Sr₂CaPd₂Pt₇ in No. 166 / r2SCAN meta-GGA (remark: metallic, and in good metals electrons carry most of the heat) / bulk over shear modulus: 2.46 / longitudinal sound speed: 4.15 km/s / transverse sound speed: 2.13 km/s / mean sound speed: 2.39 km/s / Debye temperature: 267 K / minimum lattice thermal conductivity: 0.66 W/(m K)
wittichenite-type Cu₃SbS₃ / r2SCAN meta-GGA / bulk over shear modulus: 2.70 / longitudinal sound speed: 3.68 km/s / transverse sound speed: 1.83 km/s / mean sound speed: 2.06 km/s / Debye temperature: 229 K / minimum lattice thermal conductivity: 0.57 W/(m K)
Na₂MnP₅O₁₅ in No. 11 / r2SCAN+U / bulk over shear modulus: 1.49 / longitudinal sound speed: 5.06 km/s / transverse sound speed: 3.01 km/s / mean sound speed: 3.34 km/s / Debye temperature: 422 K / minimum lattice thermal conductivity: 1.1 W/(m K)
C₂₀H₁₄CdN₁₆S₂ in No. 2 / r2SCAN+rVV10 / bulk over shear modulus: 2.06 / longitudinal sound speed: 4.02 km/s / transverse sound speed: 2.18 km/s / mean sound speed: 2.43 km/s / Debye temperature: 328 K / minimum lattice thermal conductivity: 0.96 W/(m K)